First-principles data

GeC (P63/mmc), -3.6% uniaxial strain along [0001], other dimensions held; vdW-DF2 (remark: without LO-TO splitting); highest zone-center phonon 780 cm⁻¹
Li2TiCl6 (P-31m, No. 162); PET-OMAD-S+D3(BJ) (machine-learned potential) (remark: without LO-TO splitting); highest zone-center phonon 389 cm⁻¹
Ca3Ag2Ga (P4/mmm, No. 123); GGA-PBEsol (remark: without LO-TO splitting); highest zone-center phonon 179 cm⁻¹
MgSnS3 (C2/c); MACE-MPA-0 (machine-learned potential) (remark: without LO-TO splitting); highest zone-center phonon 361 cm⁻¹
Pb4GeSe5 (I4); PET-MAD-S 1.6 (machine-learned potential) (remark: without LO-TO splitting); highest zone-center phonon 173 cm⁻¹
Rh4Ni (R-3m, No. 166); PET-OMat-S (machine-learned potential) (remark: without LO-TO splitting); highest zone-center phonon 253 cm⁻¹
Y4PdNi2Zn (R-3m); GGA-PBEsol (remark: without LO-TO splitting); highest zone-center phonon 174 cm⁻¹
USi3 (Pm-3m, No. 221); PET-OMat-S (machine-learned potential) (remark: without LO-TO splitting); highest zone-center phonon 334 cm⁻¹
ZrCu6Al (P4/mmm); MACE-MPA-0 (machine-learned potential) (remark: without LO-TO splitting); highest zone-center phonon 264 cm⁻¹
Ni5PtCu10 (Cmmm, No. 65); MACE-MPA-0 (machine-learned potential) (remark: without LO-TO splitting); highest zone-center phonon 245 cm⁻¹
Mg2Cu3SbO6 (R-3c, No. 167); MACE-MPA-0+D3(BJ) (machine-learned potential) (remark: without LO-TO splitting); highest zone-center phonon 685 cm⁻¹
Nb3TiC2Sn2 (P3m1, No. 156); GGA-PBEsol (remark: without LO-TO splitting); highest zone-center phonon 657 cm⁻¹